TASK gives an O-vacancy complex with 2 N in place of 2 neighboring O, near the interface between amorphous SiO$_2$ and the amorphous InGaZnO$_4$ beneath it (distance from interface 1 into the amorphous InGaZnO$_4$: 6.4 Å) (remark: one site in one model; shallow levels aren't counted; the defect moves or rebonds away from this site; a nearby site is lower; a lower state of another sort isn't counted; includes a wider rearrangement of the stack; a more oxidized form may be more stable) a stable charge state at the VBM of amorphous InGaZnO$_4$ of 6 e and a q(E$_F$ = E$_{CBM}$), a-InGaZnO$_4$ of 0.00 e.